Simulation summary

Within rev-vdW-DF2, C3H20Cl2N2O5Pt (space group P-1, triclinic) is found to have a computed band gap of 1.95 eV. Sc5Hf3O8 (space group R-3m, rhombohedral) was studied in SevenNet-l3i5 (machine-learned potential), where its ΔH_f equals -2.65 eV/atom. Within r²SCAN, Cr4Mn2CAs (space group P-3m1) is found to have an average volume per atom of 11.3 Å3/atom. MgZrPd2 (space group Cmmm, orthorhombic) (+1.5% (100) biaxial strain) was studied in PBEsol, where its computed band gap equals 0.00 eV. Within AM05, V2Pd3Pt3 (space group Pmmm) (on the lattice of Nb2Pd3Pt3) is found to have a density of electronic states g(E) within roughly 0.2 eV on either side of the Fermi level of 0.952 states/eV per atom, a spin polarization near the Fermi level of 32.68 % and a maximum site-projected spin moment of 0.675 μ_B. Within v2-sregTM, Co3AgCu3 (space group Imm2, orthorhombic) is found to have a magnetization M of 0.70 μ_B/atom. Rh3Ni7 (space group C2/m, monoclinic) was studied in MACE-MPA-0 (machine-learned potential), where its lowest zone-centre optic mode frequency (negative when imaginary) equals 99.36 cm-1. Within LAK, Sn4Ge4SeSTe6 (space group P-1) (remark: doubtful: it includes the strain energy of another functional's geometry) is found to have a ΔH_f of -0.03 eV/atom. Within HSE06, In4Sn4BiSb3 (space group Pm, monoclinic) is found to have a computed band gap of 0.00 eV. Within rev-vdW-DF2, Al6Se5S (space group P3m1, trigonal) (-1.5% (0001) biaxial strain) is found to have a reciprocal of the direction-averaged inverse hole effective mass of 0.447 m0, a strain energy per atom of 4.172 meV/atom and a mean biaxial stress (tension positive) of -1.805 GPa. Within vdW-DF3-opt2, CaPd6Bi (space group Cmmm, orthorhombic) (P4/mmm configuration) is found to have a computed band gap of 0.00 eV. Within vdW-DF-cx, C5H3ClN2O2 (space group P1) (at 4 GPa) is found to have an electron effective mass m* of 1.64 m0.